DFT-PBEsol predicts that trigonal Nb2TiSiC4 in P3m1, No. 156 ([11-20] axis strained uniaxially by +2.4%) has an electronic density of states near the Fermi level (within about 0.2 eV) of 0.311 states/eV per atom, a strain-induced change in total energy of 1.534 meV per atom and a σ_uniaxial (tensile > 0) of 1.643 GPa.
DFT-PBEsol gives monoclinic KRbLaYTe3S in Pm, No. 6 a formation energy of -1.53 eV per atom.
PET-OMAD-S (machine-learned potential) gives rhombohedral PbSnSSe in R3m, No. 160 (at p = 2 GPa) a wavenumber of the lowest-lying optical phonon at the Brillouin zone centre (negative if imaginary) of 44.29 cm^-1.
MACE-MPA-0 (machine-learned potential) gives hexacelsian (BaAl2Si2O8) in P-3, No. 147 (remark: without LO-TO splitting) a highest phonon wavenumber at q = 0 (without LO–TO splitting) of 1142 cm^-1.
optB88-vdW predicts that rhombohedral GeAs2Te4 in R-3m, No. 166 has an atomic volume of 29.6 Å³ per atom.
rVV10 predicts that trigonal Hf2SnS3Se3 in P3m1, No. 156 has a formation energy of -1.09 eV per atom.
DFT-HSE06 predicts that tetragonal ScInN2 in P4/nmm, No. 129 ((001) plane strained biaxially by +1.5%) has a calculated Eg (direct) of 1.738 eV.
DFT (LDA) predicts that hexagonal MnPd5 in P-62m, No. 189 (remark: not the ground state) has a magnetic moment per atom of 0.78 μ_B/atom.
B3LYP predicts that monoclinic CaY2F8 in C2/m, No. 12 has an elastic Debye temperature θD of 368.5 K.
DFT-r2SCAN gives rhombohedral InGa3AlN5 in R3m, No. 160 ((0001) plane strained biaxially by +1.6%) a strain-induced change in total energy of 7.509 meV per atom and a mean in-plane stress σ∥ (positive = tensile) of 6.112 GPa.
DFT-HSE06 gives L21 TaNi2Al a wavenumber of the lowest-lying optical phonon at the Brillouin zone centre (negative if imaginary) of 132.9 cm^-1.
DFT-PBEsol predicts that Zr2AuCu in I4/mmm has an electronic density of states near the Fermi level (within about 0.2 eV) of 1.000 states/eV per atom, a Fermi-surface average of vF of 4.899 10⁵ m/s, a Voigt–Reuss–Hill shear modulus of 30.45 GPa, an isotropic Young's modulus in the Voigt–Reuss–Hill (VRH) scheme of 84.81 GPa, an elastic stiffness constant C11 of 158.1 GPa and an elastic stiffness constant C12 of 96.64 GPa.
DFT-PBEsol gives trigonal ZrGeC2 in P3m1, No. 156 (remark: without LO-TO splitting) a highest phonon wavenumber at q = 0 (without LO–TO splitting) of 667 cm^-1.
DFT-HSE06 predicts that Sn2Si5Ge in Pm has a bulk modulus K of 77 GPa.
PET-OMat-S (machine-learned potential) gives orthorhombic BaAlAuGa2 in Imm2, No. 44 a formation energy of -0.52 eV per atom.
PBEsol+D3(BJ) predicts that monoclinic AuCdI3 in C2/m, No. 12 has a formation energy of -0.71 eV per atom.
HSE06+BSE predicts that cubic BaSrY4O8 in F-43m, No. 216 has a n_BSE(589 nm) of 2.012.
DFT-PBEsol gives Cu2Ga2SeSTe2 in C2 (remark: without LO-TO splitting) a highest phonon wavenumber at q = 0 (without LO–TO splitting) of 301 cm^-1.
PET-OMat-S (machine-learned potential) gives monoclinic GaAl2N2P in Cm, No. 8 a Voigt–Reuss–Hill shear modulus of 83.84 GPa, an isotropic Young's modulus in the Voigt–Reuss–Hill (VRH) scheme of 208.0 GPa, a VRH Poisson's ratio of 0.240, a Vickers hardness (empirical model) of 12.66 GPa, a polycrystalline longitudinal sound velocity of 8.157 km s⁻¹ and a transverse wave speed cT in a polycrystalline solid of 4.768 km s⁻¹.
SevenNet-0 (machine-learned potential) gives Ti3W in Immm an atomic volume of 16.6 Å³ per atom.
DFT-PBEsol gives triclinic Ge4RuP4 in P1, No. 1 ((001) plane strained biaxially by -1.5%) an atomic volume of 17.6 Å³ per atom.
DFT-r2SCAN predicts that cubic MgTe in Fm-3m, No. 225 has a direction-averaged lattice contribution to the thermal conductivity at 300 K of 4.929 W m-1 K-1 and a mean κ_lat of the monoisotopic crystal at T = 300 K of 5.013 W m-1 K-1.
HISS predicts that rhombohedral TiTa4 in R-3m, No. 166 ((0001) plane strained biaxially by -3.6%) has an atomic volume of 17.1 Å³ per atom.
DFT-PBEsol gives tetragonal TiMoCu in P4/nmm, No. 129 ((100) plane strained biaxially by -0.75%) an electrical resistivity at 300 K of 12.2 μΩ·cm.
r2SCAN+D3(BJ)-ATM predicts that trigonal CsYS2O8 in P-3m1, No. 164 has a CBM effective mass of 0.87 mₑ.
HISS predicts that MgTeO4 in I-4 (remark: without LO-TO splitting) has a highest phonon wavenumber at q = 0 (without LO–TO splitting) of 954 cm^-1.
DFT-PBEsol gives bixbyite In2O3 in Ia-3 (-1.5% biaxial strain in the (111) plane) a calculated Eg (direct) of 1.107 eV. When unstrained In2O3 (cubic, Ia-3) is measured, the band gap is 2.8 eV (direct).
DFT-r2SCAN gives orthorhombic SnGe8Pb3 in Pmm2, No. 25 an atomic volume of 28.2 Å³ per atom.
SOGGA gives tetragonal PbSe2 in I4/mcm, No. 140 (at p = 1.5 GPa) an atomic volume of 25.1 Å³ per atom.
vdW-DF-cx predicts that orthorhombic Cs4AuBr3 in Cmmm, No. 65 has a calculated electronic band gap of 3.54 eV.
DFT-PBEsol gives orthorhombic TiNb3B4 in Pmm2, No. 25 an elastic Debye temperature θD of 802.2 K.
WC predicts that tetragonal K2MnF2Cl4 in I4/mmm, No. 139 has an atomic volume of 22.7 Å³ per atom.